Calculated properties

InGaZnO4 in the amorphous state, O atom (bonded to 2 In, 1 Ga and 1 Zn; to 1 In, 1 Ga and 1 Zn without the defect; 3.51 Å from the defect) at an O vacancy (charge +2; the missing O was bonded to 1 In, 1 Ga and 2 Zn; nearest metals Zn at 1.9 Å, Ga at 2.1 Å, Zn at 2.5 Å, In at 3.0 Å and Ga at 3.1 Å)
functional: DFT (r2SCAN)
remark: such values missed their lab check; a learned potential made the glass; the sign means little, as η is near 1
electric quadrupole coupling constant C_Q of the O-17 nucleus: -3.06 MHz
ηQ: 0.97

non-crystalline In-Zn oxide of metal composition In:Zn = 5:1, O atom (bonded to 4 In; 2.39 Å from the defect) at an O vacancy holding one H (charge +1; as H on metal; the missing O was bonded to 4 In; nearest metals In at 2.2 Å, In at 2.3 Å, In at 2.5 Å, In at 2.7 Å and Zn at 2.9 Å)
functional: DFT (r2SCAN)
remark: not checked against measurements; a learned potential made the glass; without the cell's charged background, about 0.2 eV higher per unit of positive charge; with the core hole its sign may differ
initial-state ΔBE(O 1s) vs. the O mean in the defect-free film: 0.31 eV
initial-state contribution to the O 1s binding energy shift, referenced to the same atom with no defect present: -0.32 eV